Calculated properties

## monoclinic MgCdScN (P2/m, monoclinic)
r²SCAN+rVV10 results
density of states within about 0.4 eV of the Fermi level: 0.618 states/eV per atom

## monoclinic Mn₇In₂O₆ (C2/m, monoclinic)
DFT-r2SCAN results
computed band gap: 0.00 eV

## orthorhombic SeOH₂ (Pca2₁, orthorhombic), at 3 GPa
MS2 results
computed band gap: 2.52 eV

## tetragonal MoAg₄ (I4/mmm, tetragonal)
DFT-PBEsol results
density of states within about 0.2 eV of the Fermi level: 0.426 states/eV per atom